Computed values

1. Σ9(221)[1-10] STGB in CsCl-type NiAl with Mg substituted for Ni, 1.35 solute atoms per nm²: RPBE (remark: not checked against measurements; a lower structure may exist) segregation energy relative to the equivalent site in bulk NiAl (negative if bound), most stable site -0.58 eV